Crystal, Case, Theory, Remark, Smallest bond length d(Ti–Ti) [Å], Longest Ti–Ti bond [Å], Shortest Ti(surface)–N(adsorbate) bond length [Å], d_max(Ti–N_ads) [Å]
clean Ti(0001), "surface Ti atom (bonded to 9 Ti, and to 2 N of the adsorbate; 0.2 Å above the adsorbate-free surface's top heavy atom) beside the adsorbed product of the step N2H4 → NHNH2* + H* (N2H4 dissociates at a bond to H), adsorbate coverage of 0.84 per nm²", r2SCAN+rVV10, the product may have lower forms, 2.85, 3.01, 2.17, 2.52